Simulation summary

β-Si3N4(0001) slab terminated by 6.0 NH2 and 6.0 NH per square nanometer of surface, Cl atom (in AlClH2N; bonded to Al; accepting an H bond from N) of the adsorbed product of the step N-AlMeCl* + NH3 → N-AlCl(NH2)* + CH4 (earlier: AlMe2Cl monomer binds at N-H and loses Me as CH4), surface coverage 0.67 nm⁻² by r2SCAN on r2SCAN+rVV10 geometries (remark: the product may have lower forms) -> atoms-in-molecules (AIM) charge on Cl in the ground state -0.84 e, Bader charge on Cl in the core-hole state, including the charge of the hole -0.01 e, Bader electrons gained by the adsorbate upon core-hole creation (overestimates the charge transfer) 0.16
Zn at the Mo(110)/α-Al2O3(0001) coincidence interface with Al-terminated α-Al2O3, solute coverage 1 atom per 0.77 nm², 11:4 coincidence cell, 7.1° rotation, Al2O3 strained 2.4% and -3.9% by r²SCAN (remark: not checked against measurements; an idealized interface, with no sites tried inside the Al2O3; the cell's two interfaces act on each other across the thin layer) -> segregation energy at the most stable site, relative to a substitutional site in bulk Mo (negative = favorable segregation) -1.21 eV
gas-phase reaction Ru(acac)2(CO)2 → Ru(acac)(CO)2 + acac, acac: acetylacetonato by CCSD(T)//PBE0-D3(BJ) (remark: not checked against measurements) -> BDE at 298 K 319.3 kJ mol⁻¹
a-Al2O3 with a surface OH coverage of 7.2 per nm², Mo(CO)6 adsorbed on a full inhibitor layer of pivalic acid (bound by tBuCOOH + OH* → C5H9O2* + H2O; 3.6 per nm²), surface cell area 1.11 nm², p = 10 Pa by transition-state theory on HSE06-D3(BJ)//r2SCAN+rVV10 (remark: not checked against measurements; one patch of a glass that a learned potential made; the slab has a lower form; with estimated vibrations) -> lg θeq for molecular adsorption at 250 °C, with no reactions considered -9.5
reaction AlH2(EtCp)* → AlH2* + (EtCp)* on Al-terminated RuAl(100) by rev-vdW-DF2 (remark: this method puts whole depositions too far uphill) -> reaction energy for separately adsorbed reactants and products 0.19 eV
an isolated pair of neutral He and Se atoms, lowest electronic state found, head-on collision, by centre-of-mass energy by scalar-relativistic PBE0 (remark: not checked against measurements) -> minimum internuclear distance at a collision energy of 1000 eV 0.2337 Å, minimum internuclear distance at a collision energy of 3000 eV 0.1336 Å
gaseous CF2Br2, name: dibromodifluoromethane by ωB97M-V without VV10//ωB97X-D3(BJ) -> permanent electric dipole moment 0.65 D, static isotropic electronic polarizability α_iso 8.76 Å³
acid hydrolysis of the Ga–P bond in the GaP cluster model Ga(OH)2(H2O)-PH2 by aqueous H3O⁺, 2 additional explicit water molecules, 1 M etchant, hydrolysis by DLPNO-CCSD(T)/CBS//B3LYP-D4 plus ωB97M-V/SMD solvation (remark: this method missed its lab check; a structure keeps a stray imaginary mode; includes the metal's uptake of water; the metal may hold too few waters) -> free energy ΔG of the uncleaved intermediate (no group other than water added to the metal) measured from the separate reactants at 25 °C -7.7 kJ mol⁻¹
the reaction HCOOH* + Cl* → HCOO* + HCl* on Co(0001) by RPBE//rev-vdW-DF2 (remark: the top lies below the separated reactants or products) -> transition-state energy relative to the separately adsorbed reactants 0.86 eV
amorphous InGaZnO4 (a-InGaZnO4), In atom (bonded to 5 O; to 6 O without the defect; 2.42 Å from the defect) at an O vacancy (charge +2; the missing O was bonded to 1 In, 1 Ga and 2 Zn; nearest metals Zn at 2.2 Å, Zn at 2.4 Å, In at 2.4 Å, Ga at 3.0 Å and In at 3.6 Å) by HSE06 on r2SCAN geometries (remark: such values missed their lab check, which had only other elements; a learned potential made the glass; includes a lasting rearrangement of the glass) -> ¹¹⁵In NMR quadrupolar coupling parameter C_Q -241 MHz
diamond cubic Si (Fd-3m), Ni on Si's site, net spin 1 μB at charge -1 and 2 μB at charge -2 by r²SCAN (remark: the spin is unsure; one charge would lose its carrier to a band; such barriers missed their lab check, and real ones can be far lower) -> height of the crossing point above the initial-state minimum in the configuration coordinate diagram, electron capture at q = -1 0.09 eV, Marcus-theory energy barrier to electron capture, initial charge -1 0.09 eV, nonradiative hole capture barrier in the Marcus approximation, charge state -2 before capture 1.50 eV
reaction Al(CH3CH(CH2)CH3)2(CH3)* → Al(CH3CH(CH2)CH3)(CH3)* + CH3CH(CH2)CH3* on Al-terminated Al3Ta(110) by harmonic transition-state theory on r2SCAN+rVV10//rev-vdW-DF2 (remark: the same calculation in rev-vdW-DF2 missed its lab check on barriers; the saddle has no imaginary mode on a rigid slab; the path may not begin at the reactant's pose) -> log10 of the reverse rate coefficient in s⁻¹ per surface site at 300 °C, for unit coverages of the reacting species 10.5, log10 of the reaction probability per incident gas molecule at 300 °C 0.0
tetragonal (P42/nmc) Hf0.75Zr0.25O2 with La on 6.25% of the cation sites and compensating vacancies on 1.56% of the O sites, stress-free, one quasi-random Hf23Zr7La2O63 cell by r2SCAN+rVV10 (remark: not checked against measurements; the tetragonal cell is distorted, and is tetragonal only on average; the atoms moved further after the cell was relaxed, which leaves some stress) -> calculated band gap (counting any defect levels) 4.53 eV
wurtzite GaN (P63mc), Sc on Ga's site next to a vacancy of N, net spin 0 μB at charge +1 and 1 μB at charge 0 by HSE (remark: such energies were too low in their lab check) -> vertical photoionisation energy for electron release from charge state 0 1.19 eV, vertical transition energy for radiative hole capture, initial charge state 0 2.03 eV
gas-phase addition reaction of WOCl4 with H2 giving WH(OH)Cl4 by transition-state theory with Eckart tunneling on PW6B95-D3(BJ)//ωB97X-D3(BJ) (remark: not checked against measurements; may be far slower at low pressure) -> base-10 logarithm of the limiting high-pressure rate constant k∞ in cm³ molecule⁻¹ s⁻¹ at 100 °C -38.5, base-10 logarithm of the limiting high-pressure rate constant k∞ in cm³ molecule⁻¹ s⁻¹ at 200 °C -33.2, base-10 logarithm of the limiting high-pressure rate constant k∞ in cm³ molecule⁻¹ s⁻¹ at 300 °C -29.5, base-10 logarithm of the limiting high-pressure rate constant k∞ in cm³ molecule⁻¹ s⁻¹ at 400 °C -26.9
a stack of Al2O3 on In-terminated InP(001), interface 1, the upper cation-terminated (001) face of InP against Al2O3 by r²SCAN (remark: one small model of the interface; the same calculation in HSE06 missed its lab check) -> ΔEV = EV(InP) − EV(a-Al2O3) 1.15 eV, conduction band edge offset between InP and amorphous Al2O3 (positive when the InP edge is lower) 2.23 eV
reaction Ru(dmbd)(CO)3* → Ru(CO)3* + dmbd* on Ru(10-11), dmbd: 2,3-dimethylbutadiene by rev-vdW-DF2 (remark: this method missed its lab check; it probably has a faster way to split; only an estimate, as no saddle converged) -> forward barrier Ea,fwd, referenced to the adsorbed reactant 0.60 eV, transition-state level on the energy profile, with the gas-phase reactant as zero -3.83 eV
a 6-atom Rh cluster on bare TaC(100), lowest form found, unreacted with the surface by GGA-PBEsol (remark: the same calculation in r2SCAN+rVV10 missed its lab check; a larger cell may hold a lower, longer shape) -> average adatom–adatom binding energy per atom of the cluster, isolated-adatom reference (positive = attractive) 0.56 eV, energy cost of splitting off one atom as an isolated adatom 0.77 eV, excess energy per atom relative to the bulk metal 0.52 eV, cluster binding energy per atom with respect to atoms in vacuum (> 0 if bound) 6.15 eV, binding energy relative to separate adsorbed clusters of 4 and 2 atoms (positive if bound) 0.84 eV, binding energy relative to separate adsorbed clusters of 3 and 3 atoms (positive if bound) 0.68 eV
gas-phase dissociative electron attachment e⁻ + Hdmap → (CH3)2NCH2CHCH3⁻ + OH, parent molecule: 1-dimethylamino-2-propanol by B2GP-PLYP-D3(BJ)//ωB97X-D3(BJ) (remark: not checked against measurements) -> thermodynamic threshold (T = 0 K) 4.02 eV
4H-silicon carbide (P6_3mc, hexagonal), N at an interstitial site adjacent to N at an interstitial site (N_i–N_i), 4H polytype, charge -1, spin 1/2, about C1 symmetry, nucleus: Si with 4 C at 1.90 to 1.99 Å and 1 N at 1.97 Å, 1.97 Å from the atom with the most spin by HSE (remark: this charge is never the stable one; the isotropic part lacks core polarization) -> smallest-magnitude principal value of the ²⁹Si hyperfine tensor 18.4 MHz, ²⁹Si A-tensor principal component of second-largest magnitude 24.7 MHz, largest-magnitude principal component of A(²⁹Si) 25.8 MHz
[InF3(OH)(H2O)2]⁻(aq) → [InF3(OH)(H2O)]⁻(aq) step (octahedral → TBP, both in the singlet state), balanced with H2O(l) by r2SCAN-D4/SMD//B3LYP-D4 with no outer waters (remark: not checked against measurements) -> standard ΔG at 25 °C 8.6 kJ mol⁻¹
gas-phase reaction SiF3(O2CH) → SiHF3 + CO2 by PBE0-D3(BJ) (remark: not checked against measurements) -> molar enthalpy of reaction, Δ_rH_m, at 298 K 62.3 kJ mol⁻¹, reaction entropy ΔSr (298 K, 1 bar) 136 J/(mol K)
perovskite-phase BaTiO3 with Hf occupying 7 of the Ti sites in 8 formula units, one quasi-random atomic arrangement, vanishing stress tensor, symmetry P4/m, pseudo-cubic axes a, b, c from shortest to longest by GGA-PBEsol (remark: the same calculation in r2SCAN+rVV10 missed its lab check; its symmetry isn't settled) -> soft-mode frequency along the a axis 45 cm^-1, polar soft-mode frequency ωSM along b 45 cm^-1, soft-mode frequency along the c axis 45 cm^-1, relative contribution of the soft mode to the lattice dielectric constant along a 0.86, soft-mode dielectric strength normalised to the sum over all polar phonons (E ∥ b) 0.86, fractional soft-mode contribution to ε_ion along c 0.86
cleavage of the Si–O bond by H3PO4 in water for the Si(OSiH3)2Cl-OSiH3 cluster model of SiO2, 3 additional explicit water molecules, 1 M etchant, associative mechanism by B3LYP-D4/C-PCM (remark: this method missed its lab check) -> G(top) − G(bottom) at 25 °C for the two points that set the ωB97M-V barrier 77.1 kJ mol⁻¹
bare Ru(0001) vs. a-SiO2 (4.1 OH/nm²), initial uptake of (2,4-dimethylpentadienyl)(ethylcyclopentadienyl)ruthenium after the inhibitor (dimethylamino)trimethylsilane (100 Pa; a layer with a one-molecule gap in each cell wherever it stays), at 10 Pa precursor by transition-state theory on r2SCAN+rVV10 (no better than guessing on published processes) (remark: this method missed its lab check on sticking probabilities; first steps on ideal surfaces, not a film's selectivity; one patch of a glass that a learned potential made; the slab has a lower form; this approach missed its lab check on selectivity; uptake on Ru(0001) may be too high; uptake on SiO2 is rough) -> log10 uptake rate on Ru(0001) minus log10 uptake rate on SiO2 at 150 °C 18.1, log10 uptake rate on Ru(0001) minus log10 uptake rate on SiO2 at 250 °C 15.7
the reaction Ti(CH3)* → Ti(CH2)* + H* on N/Ti-terminated TiN(100) by rev-vdW-DF2 (remark: this method puts whole depositions too far uphill) -> reaction energy for separately adsorbed reactants and products 0.85 eV
Au/Au(100), single adatom by GGA-PBEsol (remark: the same calculation in r2SCAN+rVV10 missed its lab check on barriers) -> hopping barrier along the easiest diffusion direction 0.744 eV, surface exchange barrier 0.350 eV
S_Ir in IrAl(110) (Al/Ir-terminated, site depth 4.4 Å) by BEEF-vdW on rescaled rev-vdW-DF2 geometries (remark: the same calculation in rev-vdW-DF2 missed its lab check on pure metals) -> substitution energy ΔE_sub (S reservoir: H2S gas minus H2, Ir reservoir: solid Ir) 3.89 eV
Al3Nb (I4/mmm), Co on Al's site, the 2b Al site, D022 structure by r²SCAN (remark: not checked against measurements) -> E_f − E_f,min for Co sites, Al-rich limit bounded by zero native defect formation energy 2.25 eV, E_f − E_f,min for Co sites, Nb-rich limit bounded by zero native defect formation energy 0.15 eV, formation energy relative to the most stable Co site, at the midpoint of the chemical potential range 0.15 eV
SnS2 (top)/GaSe (bottom) bilayer with antiparallel alignment and AbbA CbA stacking, anion positions in capital letters, lowest plane first, strained to remove the lattice mismatch by DFT-LDA (remark: not checked against measurements) -> VBM relative to the vacuum level above -6.041 eV, conduction band edge with respect to the vacuum level above the slab -5.468 eV
amorphous InZnO_x (In/Zn = 1/2), O atom (neighbours In at 2.16 Å (which has 4 O), In at 2.25 Å (6 O), In at 2.37 Å (6 O), In at 2.44 Å (6 O); 2.66 Å from the defect) at an O vacancy (charge +1; the missing O was bonded to 2 In and 2 Zn; nearest metals In at 1.8 Å, Zn at 2.0 Å, In at 2.6 Å, Zn at 3.0 Å and Zn at 3.0 Å) by HSE06 on r2SCAN geometries (remark: a learned potential made the glass; this form is never the stable one in HSE06) -> s-projected atomic spin population (PAW sphere) 0.005 electrons, p-electron spin moment of the atom within its PAW sphere 0.094 electrons
bcc W(110)/Ta-terminated rocksalt TaN(111)/bcc W(110) heterostructure with a TaN thickness of 11 atomic planes, bottom/middle/top, surface cell ratio 6:5:6, ε_max = 1.3%, in-plane rotation of close-packed rows between adjacent crystals 19° (lower interface), 19° (upper interface) by PBEsol + Landauer transport (remark: the same calculation in r2SCAN missed its lab check on sharp joins of pure metals; an idealized interface) -> RA product 3.29 fΩ m², average electron reflection coefficient 74.9 %, Landauer–Büttiker conductance per unit area 0.2279 ×10¹⁵ S/m²